* rhombohedral Ba6SrZr(BO3)6 [R-3]: r2SCAN ε_s 12
* orthorhombic CuC6N2H4SCl [Ima2]: r2SCAN and r2SCAN+rVV10 ε_s 6
* triclinic Ba3SrSb2O9 [P-1]: r2SCAN ε_s 20
* triclinic BaCu(SeO4)2 [P-1]: r2SCAN and HSE06 ε_s 9
* Sr5O(PO4)3 [P63/m]: r2SCAN and HSE06 ε_s 9
* monoclinic SrGa2As2 [P2/m]: r2SCAN ε_s 17
* tetragonal BaU2O7 [I41/amd]: r2SCAN ε_s 18
* zinc-blende BeTe: r2SCAN ε_s 8
* orthorhombic SrCaZnP2 [Cmc21]: r2SCAN ε_s 16
* triclinic C2H5N3NaO4PS [P-1]: r2SCAN and r2SCAN+rVV10 ε_s 5
* triclinic Ba3P4O13 [P-1]: r2SCAN ε_s 11
* TeSe3O [P1]: r2SCAN and r2SCAN+rVV10 ε_s 20
* monoclinic BiIn3S4 [Cc]: r2SCAN and r2SCAN+rVV10 ε_s 18
* Ca2CoWO6 [R3]: r2SCAN+U and HSE06 ε_s 26
* monoclinic MnFeF5 [C2/c]: r2SCAN+U and HSE06 ε_s 12
* triclinic La4Zr3O12 [P-1]: r2SCAN ε_s 22
* orthorhombic SrZnOSe [Cmc21]: r2SCAN ε_s 10
* rhombohedral BaBiO3: r2SCAN (remark: has imaginary modes) ε_s 38 [experiment: BaBiO3 (C2/m): static permittivity 30.4]
* monoclinic Mg(HSeO3)2 [P21/c]: r2SCAN ε_s 6
* GaPO4 [C2221]: r2SCAN ε_s 5 [experiment: GaPO4 (alpha-quartz type, P3121): static permittivity 6.6 (single crystal, along c, 298 K, unclamped, at 1 kHz)]
* monoclinic Sr2CrNbO6 [C2/m]: r2SCAN+U and HSE06 ε_s 23 [experiment: Sr2CrNbO6 (phase not stated): static permittivity 35 (ceramic, microwave)]
* H-NdBO3: r2SCAN ε_s 12 [experiment: NdBO3 (Pnma): static permittivity 11 (ceramic, at microwave frequency)]
* orthorhombic Ca3Ta2O8 [Cmce]: r2SCAN ε_s 8
* V3MoO6 [R3]: PBEsol+U ε_s 17
* tetragonal ScGeSbO6 [P42nm]: r2SCAN ε_s 14
* orthorhombic RbCdAuS2 [Pcca]: r2SCAN and r2SCAN+rVV10 ε_s 9
* double perovskite La2CoPtO6: r2SCAN+U and HSE06 ε_s 19
* Rb2AgNbS4 [Fddd]: r2SCAN and r2SCAN+rVV10 ε_s 7
* SrNiN3 [C2/m]: r2SCAN ε_s 11
* hexagonal LaBr3: r2SCAN and r2SCAN+rVV10 ε_s 9
* trigonal CuCoCrF6 [P-31c]: r2SCAN+U and HSE06 ε_s 7
* rhombohedral CdIn4P4S [R3m]: r2SCAN and r2SCAN+rVV10 ε_s 12